V14MoIr in P4/mmm, neutral V vacancy (site 1 of 5), 32-atom cell, from the pure elements by DFT (r2SCAN) → formation energy 3.23 eV
CoCr2SSe3 in P1, #1, neutral vacancy on the Se sublattice (site 3 of 3), 28-atom supercell, elemental reference states by hybrid DFT (HSE06) (remark: doubtful: it includes the strain energy of another functional's geometry) → formation energy 1.92 eV